* Ga2Sc2BN5 (Imm2): DFT (PBEsol) atomic volume 11.2 Å3/atom
* Ti₃Ni₂Zn₃ (P-62m, No. 189): hybrid DFT (HSE06) atomic volume 14.4 Å3/atom